Computed values

CH3CH(CH3)O/TiN(100) with mixed N/Ti termination | rev-vdW-DF2 (remark: this method missed its lab check) | ΔE_f (vs. CH4(g), H2O(g), H2(g)) 0.84 eV